Computed values

monoclinic C28H10F8Te4 (P21/c, No. 14)
functional: HSE06+D3
mean electron effective mass: 2.49 m_e

monoclinic Bi2Ni2Pd2Zr3As2 (Pm, No. 6)
functional: PET-OMat-S (machine-learned potential)
volume: 19.4 Å³/atom